Relaxed structures from a DFT study of interstitial H near the interface of Al2O3 on cation-terminated In0.5Ga0.5As(001)

They can include metastable forms and reference structures, such as a clean host or a free molecule. Learned potentials proposed many of the starting structures, and made any amorphous part.

A periodic cell (Al116As96Ga56H5In56O196, charge +1), relaxed in HSE06:
525
Lattice="11.849 11.7451 0 -11.849 11.7451 0 0.4268 0.5867 31.418" pbc="T T T"
In -5.328 5.625 0.016
In -5.329 17.375 0.018
Ga -2.755 3.127 0.083
O -3.986 10.571 0.122
O 7.862 10.572 0.12
In -11.357 11.847 0.059
In 0.498 11.844 0.063
Ga -2.758 14.873 0.078
Ga 2.67 3.305 0.226
Ga 2.675 15.042 0.219
In -0.419 6.603 0.267
In -0.423 18.351 0.266
In -5.705 11.792 0.454
In 6.143 11.793 0.453
Ga -8.923 9.161 0.837
Ga 2.931 9.161 0.841
Ga -2.879 9.259 0.827
Ga 8.968 9.262 0.828
As 4.402 4.738 1.515
As 4.405 16.47 1.506
As -1.579 4.707 1.654
As -4.301 7.443 1.747
As -4.191 13.539 1.654
As 7.658 13.538 1.654
As -1.582 16.453 1.651
As 1.56 7.461 1.82
As -10.149 13.402 1.82
As 1.707 13.4 1.818
As -4.306 19.193 1.75
As 1.557 19.206 1.816
As -1.291 10.761 1.864
As 10.553 10.764 1.865
As -7.408 10.618 2.007
As 4.442 10.621 2.009
In 0.065 3.211 3.1
In -5.903 15.007 3.062
In 0.071 14.959 3.089
In 5.945 15.003 3.066
Ga -2.939 6.064 3.249
Ga 3.123 6.08 3.185
Ga -2.808 12.097 3.213
Ga 9.034 12.097 3.217
Ga -2.942 17.812 3.246
Ga 3.118 17.808 3.168
In -5.83 8.95 3.263
In 6.019 8.957 3.271
In 0.098 9.11 3.297
In 0.092 20.854 3.292
Ga -8.827 12.083 3.392
Ga 3.027 12.087 3.397
As 1.704 4.622 4.624
As -4.19 10.517 4.612
As 7.649 10.528 4.624
As 1.701 16.367 4.621
As -1.519 1.836 4.7
As -4.305 4.611 4.689
As -1.523 7.572 4.674
As 4.357 7.596 4.727
As -7.366 13.544 4.709
As 4.481 13.548 4.714
As -1.505 13.58 4.689
As -4.311 16.361 4.689
As -1.53 19.319 4.673
As 4.363 19.31 4.702
As -10.153 10.529 4.782
As 1.7 10.534 4.786
In 0.05 0.301 6.136
In 0.122 6.119 6.102
In 5.999 6.139 6.149
Ga -2.866 9.067 6.135
Ga 8.976 9.071 6.133
In -5.786 11.981 6.093
In 6.054 11.992 6.116
In 0.064 12.056 6.142
In 0.114 17.862 6.099
Ga -2.902 3.217 6.186
Ga 3.057 3.212 6.15
In -5.85 6.121 6.152
Ga -8.809 9.03 6.186
Ga 3.051 9.081 6.229
Ga -2.885 14.966 6.163
Ga 3.055 14.963 6.159
As 1.684 1.738 7.616
As -1.489 4.683 7.614
As 4.395 4.689 7.637
As -4.242 7.604 7.607
As 1.667 7.591 7.642
As 7.595 7.621 7.615
As -7.383 10.49 7.565
As -1.511 10.551 7.603
As 4.441 10.569 7.634
As 10.328 10.552 7.609
As -4.211 13.446 7.606
As 1.683 13.495 7.624
As 7.603 13.465 7.641
As -1.503 16.434 7.612
As 4.406 16.424 7.639
As 1.662 19.328 7.638
Ga -8.83 11.897 8.966
In -5.759 15.008 9.006
In 0.064 3.176 9.094
Ga -2.861 6.147 9.074
Ga 3.071 6.175 9.105
In -5.831 9.051 9.101
In 0.07 9.087 9.081
In 6.017 9.094 9.098
Ga -2.852 12.001 9.102
Ga 3.053 12.031 9.091
Ga 8.969 11.999 9.098
In 0.081 14.958 9.091
In 6.008 14.952 9.093
Ga -2.86 17.912 9.071
Ga 3.044 17.879 9.099
In 0.054 20.815 9.074
As -7.197 13.221 10.295
As -4.234 4.697 10.549
As 1.618 4.746 10.544
As -10.192 10.544 10.536
As 1.656 10.563 10.544
As -1.509 7.609 10.563
As 4.423 7.618 10.577
As -4.204 10.498 10.557
As 7.612 10.54 10.581
As -1.497 13.477 10.575
As 4.41 13.501 10.567
As 10.326 13.477 10.579
As -4.225 16.449 10.557
As 1.659 16.445 10.564
As -1.507 19.347 10.577
As 4.424 19.326 10.572
H -8.15 14.046 11.171
Ga -2.872 3.247 12.025
In 6.057 6.19 12.044
Ga -2.875 9.034 12.047
Ga 2.998 9.074 11.987
Ga 8.966 9.054 12.038
In 11.922 12.008 12.036
In 6.044 12.062 12.02
Ga -2.848 14.984 12.014
Ga 3.031 14.984 12.006
Ga 3.007 20.787 11.972
In -5.801 6.15 12.071
In 0.056 6.198 12.102
In -5.716 11.965 12.076
In 0.089 12.012 12.071
In 0.094 17.901 12.077
Ga 2.726 3.585 12.347
As -7.463 10.524 13.368
As 4.398 10.534 13.368
As 1.602 1.806 13.544
As -1.536 10.511 13.501
As 10.326 10.509 13.499
As -4.221 13.573 13.496
As 1.652 13.572 13.489
As 7.62 13.564 13.494
As -1.486 16.408 13.544
As 4.418 16.415 13.489
As -1.497 4.668 13.554
As 4.453 4.758 13.569
As -4.204 7.592 13.584
As 1.658 7.672 13.565
As -4.196 19.343 13.584
As 1.666 19.398 13.552
Ga -8.752 12.033 14.798
Ga 3.074 12.038 14.773
In -5.866 9.149 14.899
In 5.991 9.165 14.889
Ga -2.859 12.053 14.914
Ga 8.987 12.053 14.898
Ga 3.057 17.876 14.946
Ga 3.043 6.201 15.013
In -5.869 14.941 15.032
In 5.97 14.958 15.007
Ga -2.836 6.086 15.09
In -0.048 9.029 15.072
In 0.087 14.985 15.095
Ga -2.82 17.828 15.077
In -0.035 20.756 15.057
In 0.039 3.261 15.151
As -10.256 10.725 16.224
As 1.591 10.731 16.227
As -4.407 10.781 16.316
As 7.454 10.781 16.314
As 4.52 13.237 16.343
As 4.516 7.621 16.415
As -7.331 13.242 16.362
As 4.501 19.328 16.385
As 1.754 4.734 16.514
As -1.475 13.366 16.494
As 10.357 13.351 16.512
As -4.203 16.307 16.534
As 7.634 16.303 16.537
As 1.764 16.462 16.496
As -1.457 7.465 16.686
As -1.449 19.206 16.68
Ga 2.895 9.093 17.43
Ga 2.901 20.818 17.419
Ga -3.093 9.129 17.505
Ga 8.764 9.127 17.502
Ga 3.081 14.669 17.645
Ga -8.776 14.681 17.652
In -5.436 6.464 17.809
In 6.423 6.461 17.813
In 0.419 0.52 18.029
In 0.415 12.269 18.026
Ga -2.974 14.58 18.02
Ga 8.86 14.586 18.025
O 1.534 8.027 18.17
O 1.534 19.765 18.162
In 0.489 6.224 18.334
In -5.743 12.144 18.311
In 6.096 12.152 18.297
In 0.509 17.951 18.316
O -4.468 8.178 18.396
O 7.39 8.176 18.395
O 1.624 2.147 18.592
O 1.628 13.888 18.592
O -3.987 13.25 18.937
O 7.852 13.251 18.939
H -2.216 3.737 19.034
O -7.499 15.095 18.954
O 4.349 15.092 18.954
H -2.212 15.482 19.031
O -9.008 10.033 19.094
O 2.835 10.045 19.105
O -3.081 10.174 19.123
O 8.772 10.174 19.121
O 3.392 6.032 19.523
O 3.39 17.777 19.521
Al 1.379 9.009 19.607
O -7.486 12.461 19.601
O 4.365 12.463 19.605
Al 1.381 20.744 19.601
O -6.092 10.275 19.679
O 5.756 10.274 19.675
O 0.742 4.642 19.772
Al 4.598 4.85 19.805
Al -4.605 9.309 19.769
Al 7.245 9.311 19.764
O 0.744 16.384 19.767
Al 4.595 16.594 19.803
O -5.762 17.588 19.793
O 6.083 17.59 19.792
O -0.316 9.357 19.856
O -0.184 11.784 19.94
O 11.665 11.786 19.942
O -0.312 21.104 19.852
Al 1.176 2.977 20.084
Al -1.635 10.652 20.136
Al 10.216 10.652 20.135
Al 1.179 14.719 20.082
Al -7.783 10.804 20.152
Al 4.07 10.807 20.157
O -0.037 6.97 20.469
O -0.03 18.717 20.464
Al -7.442 14.005 20.587
Al 4.407 14.007 20.588
O -0.356 2.515 20.825
Al -3.804 13.233 20.762
Al 8.041 13.232 20.762
O -0.353 14.258 20.825
O -5.542 13.963 20.903
O 6.305 13.965 20.909
Al 3.126 6.822 21.006
O 2.299 8.332 20.954
Al 3.126 18.566 21.006
O 2.302 20.076 20.952
O 2.63 2.945 21.093
O -2.245 12.243 21.12
O 9.602 12.243 21.12
O 2.63 14.69 21.094
O -4.628 8.217 21.198
O 7.223 8.219 21.194
Al 0.484 5.527 21.258
Al -0.811 8.353 21.344
Al 0.486 17.273 21.251
Al -0.808 20.097 21.339
Al -5.621 6.719 21.363
Al 6.23 6.721 21.364
O -2.234 9.542 21.407
O -7.064 15.776 21.384
O 4.783 15.779 21.384
O -2.23 21.285 21.404
O -3.246 14.851 21.503
O 8.601 14.851 21.505
Al -0.395 12.601 21.633
Al 11.452 12.603 21.635
O -8.626 10.632 21.798
O 3.227 10.631 21.804
Al -1.522 3.295 21.95
O -4.469 11.941 21.927
O 7.378 11.942 21.929
Al -1.519 15.039 21.949
Al -5.104 15.44 21.916
Al 6.744 15.442 21.919
O 2.15 5.672 21.997
O 4.584 6.934 21.986
O 2.149 17.415 21.995
O 4.583 18.678 21.987
O -0.861 4.919 22.241
O -7.507 12.947 22.173
O 4.341 12.949 22.175
O -0.858 16.664 22.236
Al 3.098 4.093 22.441
O -10.568 12.68 22.385
O 1.282 12.679 22.386
Al 3.098 15.838 22.441
O -4.884 17.19 22.355
O 6.963 17.192 22.358
O -1.919 7.4 22.471
Al -3.322 8.557 22.495
O 0.375 9.052 22.526
Al 2.192 9.259 22.473
O -1.917 19.143 22.467
Al -3.32 20.301 22.491
O 0.376 20.797 22.524
Al 2.192 21.004 22.471
Al -5.828 12.842 22.617
Al 6.02 12.845 22.619
Al -2.831 11.497 22.807
Al 9.016 11.499 22.808
Al -8.944 12.118 22.818
Al 2.906 12.119 22.819
O -0.947 11.439 23.014
O 10.901 11.439 23.015
O -0.807 2.321 23.25
O -0.806 14.068 23.252
O -5.287 14.443 23.36
O 6.561 14.445 23.364
Al -1.541 6.043 23.499
Al -1.537 17.786 23.495
O 1.637 3.754 23.608
O 2.919 8.105 23.629
O 1.639 15.498 23.61
O 2.919 19.851 23.628
O 4.188 4.763 23.697
O -3.264 9.967 23.662
O 8.585 9.965 23.659
O 4.189 16.508 23.698
Al 1.072 2.067 23.789
Al 3.84 6.567 23.805
O -4.213 7.694 23.833
O 7.637 7.692 23.829
Al -0.007 10.226 23.812
Al 1.071 13.812 23.79
Al 3.842 18.313 23.806
Al -0.008 21.971 23.811
Al -4.544 5.995 24.047
O -2.968 12.908 23.955
O 8.879 12.909 23.956
Al -4.536 17.736 24.042
O 1.825 10.332 24.064
O 1.826 22.078 24.061
O -2.869 5.187 24.245
O -2.865 16.928 24.242
O -0.063 6.367 24.44
O -5.639 12.211 24.381
O 6.209 12.212 24.382
O -9.02 13.037 24.357
O 2.828 13.034 24.36
O -0.062 18.111 24.44
Al -4.473 13.521 24.597
Al 7.374 13.522 24.601
Al 1.215 5.115 24.726
O 5.311 6.815 24.737
Al 1.218 16.86 24.728
O 5.315 18.563 24.736
Al -1.506 13.435 24.912
Al 10.343 13.435 24.91
Al -3.64 8.947 25.093
Al 8.209 8.945 25.09
Al 2.433 8.98 25.091
Al 2.434 20.726 25.089
O 0.272 1.465 25.234
O 2.661 5.946 25.249
O -0.792 9.562 25.235
O 0.272 13.209 25.235
Al -6.781 16.415 25.243
Al 5.067 16.407 25.243
O -5.02 16.537 25.243
O 6.827 16.536 25.245
O -0.791 21.306 25.233
O 2.663 17.692 25.251
O -5.461 9.555 25.4
O 6.387 9.553 25.397
O -2.341 7.57 25.548
O -2.341 19.314 25.545
Al -3.285 4.149 25.715
Al -0.414 7.776 25.703
Al -3.284 15.894 25.716
Al -0.413 19.52 25.701
O -1.582 3.368 25.787
O -1.581 15.113 25.79
Al -6.42 8.167 25.896
Al 5.428 8.166 25.893
Al -5.734 11.237 25.863
Al 6.114 11.234 25.862
Al -8.125 13.223 25.882
Al 3.724 13.218 25.884
O -7.201 14.79 25.966
O 4.649 14.785 25.966
O -3.98 14.269 26.055
O 7.868 14.27 26.059
O 1.278 8.318 26.208
O 3.759 8.764 26.208
O 1.279 20.063 26.206
O 3.759 20.511 26.207
O 1.062 4.317 26.308
O -2.067 12.254 26.288
O 9.782 12.253 26.285
O 1.064 16.061 26.309
O -7.235 11.829 26.544
O 4.613 11.824 26.544
O -3.22 9.706 26.685
O 8.628 9.705 26.682
Al -1.53 10.513 26.693
Al 10.319 10.512 26.692
Al 0.769 1.059 26.838
Al 0.77 12.803 26.838
O 4.556 5.372 26.903
O 4.558 17.113 26.903
Al 2.646 5.115 27.014
Al 2.648 16.86 27.016
O -0.682 18.321 27.05
Al -2.444 18.405 27.049
Al -0.399 3.673 27.09
O -0.682 6.575 27.05
Al -2.444 6.659 27.051
O -5.248 7.478 27.082
O 6.598 7.48 27.083
O 0.277 11.186 27.058
O -9.426 13.242 27.12
O 2.424 13.24 27.121
Al -0.397 15.417 27.092
O 0.277 22.931 27.056
O -4.868 12.062 27.216
O 6.981 12.061 27.213
O -3.105 5.054 27.255
O -3.108 16.802 27.254
Al -3.359 13.042 27.377
Al 8.491 13.037 27.374
Al 2.632 8.102 27.588
Al 2.632 19.848 27.586
Al -6.974 15.425 27.732
Al 4.877 15.422 27.732
O -0.267 2.078 27.873
O -0.267 13.821 27.874
O 1.95 6.462 27.978
Al -4.184 8.844 28.025
Al 7.663 8.844 28.023
O 1.95 18.208 27.979
Al 5.621 6.343 28.124
Al 5.625 18.085 28.122
O 3.125 3.822 28.204
O -0.993 9.459 28.204
O 3.127 15.566 28.205
O -0.994 21.207 28.204
Al 0.292 6.212 28.442
O 4.195 7.573 28.398
O -5.748 9.707 28.449
O 6.099 9.711 28.446
Al -6.407 12.138 28.352
Al 5.441 12.132 28.351
Al 0.291 17.957 28.442
O 4.196 19.317 28.393
O -2.957 7.471 28.461
O -6.915 13.86 28.473
O 4.935 13.855 28.47
O -3.065 14.431 28.53
O 8.801 14.427 28.531
O -5.57 16.376 28.474
O 6.284 16.37 28.472
O -2.958 19.218 28.458
Al 0.399 10.416 28.606
Al 0.397 22.166 28.606
O -0.072 4.502 28.684
O 1.995 9.536 28.675
Al -3.831 15.981 28.717
Al 8.024 15.975 28.717
O -0.072 16.247 28.685
O 1.993 21.283 28.673
O -2.59 12.077 28.841
O 9.257 12.072 28.837
Al -8.744 13.713 28.751
Al 3.106 13.711 28.753
O -8.107 11.916 29.139
O 3.741 11.913 29.14
Al -1.234 13.134 29.234
Al 10.603 13.145 29.229
Al -1.827 8.48 29.447
Al -6.627 8.566 29.42
Al 5.223 8.57 29.421
Al -1.829 20.226 29.446
O -3.37 9.516 29.5
O 8.475 9.515 29.5
O -0.375 7.193 29.675
Al -8.792 10.483 29.746
Al 3.057 10.481 29.748
O -0.057 11.764 29.719
O -0.378 18.939 29.674
O -0.063 23.516 29.716
O -5.655 7.108 29.752
O 6.195 7.113 29.752
Al -3.766 11.165 29.773
Al 8.081 11.163 29.772
O -5.316 12.041 29.833
O 6.533 12.042 29.832
O 1.743 2.135 29.915
O 1.74 13.876 29.913
Al 0.653 3.534 30.014
Al 0.654 15.277 30.015
O -3.528 4.748 30.441
O -3.531 16.498 30.442
O -0.947 2.68 30.559
O -7.647 9.383 30.57
O 4.205 9.384 30.573
O -0.948 14.422 30.558
H -7.696 14.998 30.684
H 4.151 14.982 30.674
O 1.498 4.639 31.072
O 1.502 16.38 31.071
O -1.39 8.787 31.177
O -9.683 10.78 31.231
O 2.168 10.776 31.235
O -1.394 20.534 31.177
